First-principles data

Compound & System & Functional & Remark & Mean threshold displacement energy (for any lasting damage, over 6 random directions) [eV] & Lowest threshold displacement energy (for any lasting damage, of 10 directions tried) [eV] & Mean threshold displacement energy (for a Frenkel pair, not necessarily of the struck atom, over 6 random directions) [eV] & Lowest threshold displacement energy (for a Frenkel pair, not necessarily of the struck atom, of 10 directions tried) [eV] \\
\hline
InGaAs2 & recoiling As atom, CuAu-ordered zinc blende structure, bonded to 2 Ga and 2 In, 144-atom cell at 0 K & r2SCAN molecular dynamics & not checked against measurements & 12.8 & 9.52 & 12.8 & 9.52 \\